Calculated properties

Q: What does DFT-r2SCAN give for tetragonal Ca2Rh3CuAs4 (No. 115)?
A: The absorption of a small sphere in water (400 to 700 nm) is 29 μm²/μm³ and the absorption of a small sphere in water (700 to 1350 nm) is 6.5 μm²/μm³.

Q: What does DFT-r2SCAN give for Mg3HfPd4 (I4/mmm)?
A: The absorption of a small sphere in water (400 to 700 nm) is 27 μm²/μm³ and the absorption of a small sphere in water (700 to 1350 nm) is 5.1 μm²/μm³.

Q: What does DFT-r2SCAN give for orthorhombic MoNiGe (No. 62)?
A: The absorption of a small sphere in water (400 to 700 nm) is 12 μm²/μm³ and the absorption of a small sphere in water (700 to 1350 nm) is 4.4 μm²/μm³.

Task: estimate the DFT-r2SCAN result for Sr2Rh4ZnGe3 (P-4m2).
Answer: absorption of a small sphere in water (400 to 700 nm) 22 μm²/μm³ and absorption of a small sphere in water (700 to 1350 nm) 5.6 μm²/μm³

Task: estimate the DFT-r2SCAN result for tetragonal Sr2Pt3AgGa4 (No. 115).
Answer: absorption of a small sphere in water (400 to 700 nm) 28 μm²/μm³ and absorption of a small sphere in water (700 to 1350 nm) 4.9 μm²/μm³

Task: estimate the DFT-r2SCAN result for Sc2RhIr (P4/mmm).
Answer: absorption of a small sphere in water (400 to 700 nm) 23 μm²/μm³ and absorption of a small sphere in water (700 to 1350 nm) 4.4 μm²/μm³

Task: estimate the DFT-r2SCAN result for rhombohedral Sc4Pt2AuZn (No. 166).
Answer: absorption of a small sphere in water (400 to 700 nm) 27 μm²/μm³ and absorption of a small sphere in water (700 to 1350 nm) 7.2 μm²/μm³

Q: What does DFT-r2SCAN give for tetragonal Sr2Pt4CuAl3 (No. 115)?
A: The absorption of a small sphere in water (400 to 700 nm) is 26 μm²/μm³ and the absorption of a small sphere in water (700 to 1350 nm) is 5.2 μm²/μm³.

Q: What does DFT-r2SCAN give for tetragonal Heusler Pt2MnGa?
A: The absorption of a small sphere in water (400 to 700 nm) is 16 μm²/μm³ and the absorption of a small sphere in water (700 to 1350 nm) is 5.4 μm²/μm³.

Task: estimate the DFT-r2SCAN result for hexagonal SrPt2Cu3 (No. 191).
Answer: absorption of a small sphere in water (400 to 700 nm) 22 μm²/μm³ and absorption of a small sphere in water (700 to 1350 nm) 6.2 μm²/μm³

Task: estimate the DFT-r2SCAN result for orthorhombic Y5In2Si2 (No. 64).
Answer: absorption of a small sphere in water (400 to 700 nm) 20 μm²/μm³ and absorption of a small sphere in water (700 to 1350 nm) 6.9 μm²/μm³

Q: What does DFT-r2SCAN give for Ir2CoGa (P4/mmm)?
A: The absorption of a small sphere in water (400 to 700 nm) is 11 μm²/μm³ and the absorption of a small sphere in water (700 to 1350 nm) is 4.6 μm²/μm³.

Q: What does DFT-r2SCAN give for orthorhombic MgZnAl4 (No. 36)?
A: The absorption of a small sphere in water (400 to 700 nm) is 3.8 μm²/μm³ and the absorption of a small sphere in water (700 to 1350 nm) is 1.2 μm²/μm³.

Task: estimate the DFT-r2SCAN result for Ca2Ag3 (R-3m).
Answer: absorption of a small sphere in water (400 to 700 nm) 38 μm²/μm³ and absorption of a small sphere in water (700 to 1350 nm) 4.4 μm²/μm³

Task: estimate the DFT-r2SCAN result for YRu2Si2 (I4/mmm).
Answer: absorption of a small sphere in water (400 to 700 nm) 18 μm²/μm³ and absorption of a small sphere in water (700 to 1350 nm) 8.4 μm²/μm³

Q: What does DFT-r2SCAN give for hexagonal Zr4BiAs2P (No. 187)?
A: The absorption of a small sphere in water (400 to 700 nm) is 17 μm²/μm³ and the absorption of a small sphere in water (700 to 1350 nm) is 5.0 μm²/μm³.